Simulation summary

Compound  Space group  Functional  Density of states within about 0.2 eV of the Fermi level [states/eV per atom]  Spin polarisation near the Fermi level [%]  Largest spin moment on one atom [μB]
NaNiTe2  C2/c, No. 15  PBEsol  0.741  -17.04  0.212